Calculations on the reaction SiCl3* → SiCl2* + Cl* (further dissociation; following Si2Cl6 → SiCl3* + SiCl3*; the grafted Si is bonded to one O of the surface; SiCl3 = trichlorosilyl) on bare wurtzite ZnO(10-10) (1.34 nm² cell) with r2SCAN+rVV10 (remark: not checked against measurements) yield an energy of reaction of -0.72 eV. Calculations on W on Ga's site in β-Ga2O3 (C2/m) (octahedral Ga site, charge +2, 1 unpaired electron) with DFT-PBEsol yield an on-site force constant of W along the softest direction of 28.7 eV/Å², an intermediate principal on-site spring constant k_mid of tungsten of 34.2 eV/Å² and a maximum principal value of the onsite force-constant tensor Φ_ii of the tungsten atom of 42.4 eV/Å².